Simulation summary

ordered Hf$_{0.25}$Zr$_{0.25}$Ti$_{0.5}$O$_{2}$ (P2) | SevenNet-0 (machine-learned potential) | E$_{mix}$ (ref. ZrTiO$_{4}$ and HfTiO$_{4}$, both P2/c) 5.431 meV per atom